Calculated properties

Compound	Symmetry	System	Theory	Remark	Substitution energy E_sub [eV]
SrAlNbO5	C2/c	Ti substituting for Nb, 1 in 4	MACE-MPA-0 (machine-learned potential)	-	0.43
L21 MnCo2Al	-	tin-for-manganese substitution (SnMn), 1 out of 8	PET-OMat-S (machine-learned potential)	-	0.91
pyrite-type PdN2	Pa-3	ruthenium-for-palladium substitution (RuPd), 1 out of 16	MACE-MPA-0 (machine-learned potential)	-	0.01
Ga6AsSb5	C2	zinc-for-gallium substitution (ZnGa) (next to 4 Sb), 1 out of 24	HSE	doubtful	0.49
RhPtGa4	P4/mmm	Pb substituting for Ga, 1 in 16	OFR2	-	1.17
Ti3Nb2C2N3	I4/mmm	phosphorus-for-nitrogen substitution (PN) (next to 2 Nb and 4 Ti), 1 out of 15	HSE	doubtful: it includes the strain energy of another functional's geometry	2.78
Hf4ZnInC2	P-6m2	germanium-for-indium substitution (GeIn), 1 out of 4	GGA-PBEsol	-	-0.36
CrIr2Rh	Ama2	Ru substituting for Rh, 1 in 8	r²SCAN	doubtful	0.04
Si3C	P-6m2	oxygen-for-carbon substitution (OC), 1 out of 8	r²SCAN	-	-1.67
Y2AgSn	P4/mmm	Li substituting for Ag, 1 in 8	r²SCAN	-	0.10
MnBi2S4	P-1	antimony-for-manganese substitution (SbMn) (site 2 of 2), 1 out of 4	GGA-PBEsol	not the ground state; doubtful: it relaxed to a cell whose proportions differ from the given one's by over 8%	1.10
TiTaW2Co12	Amm2	Hf substituting for W (site 1 of 2), 1 in 4	GGA-PBEsol	-	-0.49
NiSi2	Fm-3m	Mg substituting for Ni, 1 in 16	SevenNet-0 (machine-learned potential)	-	2.77
L12 TiIr3	-	silver-for-titanium substitution (AgTi), 1 out of 8	MACE-MPA-0 (machine-learned potential)	-	4.85
CdIn2S2Se2	C2	lead-for-indium substitution (PbIn) (site 1 of 2), 1 out of 10	DFT-LDA	doubtful: it includes the strain energy of another functional's geometry	1.48
HfSnS2Te2	P3m1	Cl substituting for Te (site 4 of 4), 1 in 12	rVV10	-	-1.45
Sc5Te8	C2/m	phosphorus-for-tellurium substitution (PTe) (site 2 of 3), 1 out of 16	r²SCAN	-	1.81
Sc4Ir7Ge6	Im-3m	Ti substituting for Sc, 1 in 8	r²SCAN-L	doubtful: it includes the strain energy of another functional's geometry	1.23
Zr5Sn3P	P6_3/mcm	arsenic-for-phosphorus substitution (AsP), 1 out of 4	r²SCAN+SOC	doubtful: it includes the strain energy of another functional's geometry	0.60
K2PtTe2	C2/m	antimony-for-tellurium substitution (SbTe), 1 out of 14	mBEEF	doubtful: it includes the strain energy of another functional's geometry	1.35
Sr2Au3Ga	Pmm2	aluminum-for-gallium substitution (AlGa), 1 out of 4	HSE	-	0.14
ilmenite-type MgTiO3	-	iron-for-magnesium substitution (FeMg), 1 out of 8	r²SCAN	doubtful: the run may have ended in a false, metastable or unconverged electronic or spin state	3.80
AlVO4	P2/c	germanium-for-aluminum substitution (Ge_Al), 1 out of 4	r²SCAN	-	3.86
NbMoS3Se	Cm	P substituting for Se (next to 3 Mo), 1 in 6	rVV10	-	1.15
Zr3TiWSi3	P-6c2	scandium-for-zirconium substitution (ScZr), 1 out of 12	PET-MAD-S 1.6 (machine-learned potential)	-	0.14
Zr5Al2Sn	Fmmm	titanium-for-zirconium substitution (TiZr) (14-fold site), 1 out of 20	HSE	doubtful: this method may have relaxed the cell to another structure than the given one	0.22
Heusler HoAg2In	-	magnesium-for-indium substitution (MgIn), 1 out of 8	GGA-PBEsol	-	0.23
Ba5Ga5Sn	P-6m2	Al substituting for Sn, 1 in 4	r²SCAN	-	1.97
Rh2AgSe4	I4_1/amd	chlorine-for-selenium substitution (ClSe), 1 out of 16	TM	doubtful: it includes the strain energy of another functional's geometry	-0.30
Sc4AgCu2Ga	R-3m	lithium-for-silver substitution (LiAg), 1 out of 4	r²SCAN	-	0.83
ZrTaCoSi2	I-4m2	platinum-for-cobalt substitution (PtCo), 1 out of 5	HSE	doubtful: it includes the strain energy of another functional's geometry	-0.23
NiAs-type PdTe	-	chlorine-for-tellurium substitution (ClTe), 1 out of 16	r²SCAN	-	-0.10